Simulation summary

| crystal | space group | functional | mixing enthalpy with respect to C2/m Pb₅SeTe₄ and C2/m Sn₅SeTe₄ [meV/atom] |
|---|---|---|---|
| monoclinic Sn₃Pb₂SeTe₄ | C2/m, No. 12 | revPBE0 | 3.619 |